DFT results

LAK on r2SCAN geometries run on amorphous Ga-Zn oxide (Ga:Zn = 1:1), O atom (bonded to 2 Ga and 1 Zn; 2.71 Å from the defect) at an O vacancy holding one H (charge +1; as H on metal; the missing O was bonded to 2 Ga and 2 Zn; nearest metals Zn at 1.6 Å, Zn at 1.9 Å, Ga at 3.1 Å, Zn at 3.1 Å and Ga at 3.2 Å) (remark: such values missed their lab check; a learned potential made the glass; includes a lasting rearrangement of the glass) finished: C_Q(¹⁷O) = 5.13 MHz
PBE0-D3(BJ)//ωB97X-D3(BJ) run on the gas-phase dissociative electron attachment e⁻ + ReBr2 → ReBr + Br⁻ (remark: not checked against measurements; a ground state's spin is unsure) finished: 0 K thermochemical limit for the reaction = 0.86 eV
rev-vdW-DF2 run on an adlayer of tmeda on Ni/Si-terminated NiSi(111), 1.54 nm² cell, tmeda: tetramethylethylenediamine finished: work function of the adsorbate-covered surface at 2.6 per nm² = 2.04 eV, adsorbate Bader charge, averaged over the adlayer, at 2.6 adsorbates/nm² = -0.06 e
ωB97X-D3(BJ) run on gaseous WO⁺, quartet, cation of: tungsten monoxide finished: Hirshfeld charge q(W) = 1.13 e, Hirshfeld charge q(O) = -0.13 e, unpaired spin population on tungsten from Hirshfeld analysis = 3.09, unpaired spin population on oxygen from Hirshfeld analysis = -0.09
r2SCAN+rVV10 run on 5-atom Cu cluster on the bare AlN(10-10) surface, no reaction with the surface (remark: this method missed its lab check) finished: energy of the heaped or upright form less the flat-lying form = 0.31 eV
LAK on r2SCAN geometries run on amorphous In-Ga-Zn-O (In:Ga:Zn = 1:2:1), O atom (bonded to 1 In and 2 Ga at 1.82 to 2.24 Å), defect-free quenched configuration #4 (remark: such values missed their lab check; a learned potential made the glass) finished: C_Q(¹⁷O) = 5.29 MHz
r2SCAN+rVV10 run on MoO2Cl2 on fluorinated rutile SnO2(110) (4.7 terminal F and 4.7 bridging F per nm²), intact molecule, surface coverage 0.78 nm^-2 (remark: at best metastable, as a reacted form is lower in r2SCAN+rVV10) finished: deformation energy of the substrate = 1.26 eV, adsorbate deformation energy = 1.10 eV, E_int between the deformed adsorbate and surface = -3.09 eV, adsorption energy contribution from nonlocal vdW correlation = -0.42 eV, ΔE_ZPE on adsorption = 0.04 eV, largest harmonic wavenumber of the adsorbed species = 1045 cm⁻¹
HSE06 (partly with r2SCAN force constants) + T-matrix and Boltzmann transport run on monoclinic zirconia, vacant Zr lattice site, charge state -4, free-carrier scattering neglected, defect concentration 1×10²⁰ cm⁻³, lattice parameters a < b < c (remark: the same calculation in r2SCAN missed its lab check on dopants that give free carriers; the defect's scattering is probably a little low; the change in the bonds probably reaches beyond the atoms calculated; the host's anharmonic force constants fit less well than usual; a lower structure may have been missed; this charge state may not be the stable one) finished: a-axis phonon thermal conductivity at 300 K = 6.88 W m⁻¹ K⁻¹, phonon thermal conductivity in the b direction at 300 K = 8.26 W m⁻¹ K⁻¹, κ_lat normal to the ab plane at 300 K = 6.19 W m⁻¹ K⁻¹
ωB97M-V//ωB97X-D3(BJ) run on gas-phase reaction ZrCl4(C2H4)⁻ → ZrCl3(C2H4) + Cl⁻ (remark: not checked against measurements) finished: fragmentation energy at 0 K = 2.51 eV
r2SCAN+rVV10//rev-vdW-DF2 run on surface decomposition of CH2OH* to HCHO* + H* on the Si termination of TaSi2(10-12) (remark: not checked against measurements; the surface itself rearranges) finished: reaction energy relative to isolated adsorbed species, without coadsorbate interactions = -0.65 eV
transition-state theory on ωB97M-V//r2SCAN+rVV10 run on amorphous HfO2 with 6.7×10¹⁴ OH/cm², HfCl4 adsorbed on a full inhibitor layer of butylamine (bound by BuNH2 + OH* → C4H10N* + H2O; 4.2 per nm²), supercell area of 1.19 nm² (remark: not checked against measurements; it binds more strongly between the inhibitors; one patch of a glass that a learned potential made; rates may be too high at low temperature; with estimated vibrations) finished: Arrhenius activation energy of molecular desorption at 250 °C = 0.88 eV, lg(k_des/s⁻¹), molecular desorption, T = 150 °C = 8.1, lg(k_des/s⁻¹), molecular desorption, T = 250 °C = 10.1, lg(k_des/s⁻¹), molecular desorption, T = 350 °C = 11.5
ωB97M-V//ωB97X-D3(BJ) run on production of NH2⁻ plus Ge(NH2)2 by dissociative attachment of a free electron to vapor-phase Ge(NH2)3 (remark: not checked against measurements) finished: 0 K thermochemical limit for the reaction = 0.72 eV
HSE06 on r2SCAN geometries run on amorphous InGaZnO4, O atom (bonded to 2 In and 1 Ga; 3.82 Å from the defect) at an O vacancy holding one H (charge +1; as H on metal; the missing O was bonded to 3 In; nearest metals In at 2.0 Å, In at 2.1 Å, In at 2.3 Å, Zn at 3.1 Å and In at 3.1 Å) (remark: such values missed their lab check; a learned potential made the glass) finished: C_Q(¹⁷O) = 5.48 MHz
transition-state theory on ωB97M(2)//PBE0-D3(BJ) run on gas-phase reaction In(vinyl)3 → InH(vinyl)2 + C2H2 (remark: not checked against measurements) finished: base-10 logarithm of the high-pressure limiting rate constant (in s⁻¹) at 200 °C = -10.7, base-10 logarithm of the high-pressure limiting rate constant (in s⁻¹) at 300 °C = -6.2, base-10 logarithm of the high-pressure limiting rate constant (in s⁻¹) at 400 °C = -3.0
RPBE on r2SCAN geometries run on Ti2N (dititanium nitride) in No. 136, substitutional germanium impurity at the nitrogen site (GeN), chemical potentials bounded by the elemental phases or spontaneous vacancy formation, competing compounds not considered (remark: not checked against measurements) finished: defect formation energy of dissolved Ge, Ti-rich chemical potentials, bulk Ge reference = 1.74 eV, defect formation energy of dissolved Ge, N-rich chemical potentials, bulk Ge reference = 5.29 eV
r2SCAN+rVV10 run on (101) face of low cristobalite (SiO2) bearing 4.9 F atoms per nm², etch step (*O)SiF3 + H(g) → *OH + SiF3(g) (H• breaking the last Si-O back bond, from the O side; once the site has reacted with 2 HF), in-plane cell area of 1.63 nm² (remark: not checked against measurements) finished: adsorption energy ΔE_ads of the unreacted species (more negative = more strongly bound) = -0.06 eV, E(separated products) − E(separated reactants) = 1.00 eV, overall reaction energy at the best site identified (reactants and products both separated) = 0.84 eV, energy of reaction from infinitely separated reactants to surface-bound products prior to desorption = 0.45 eV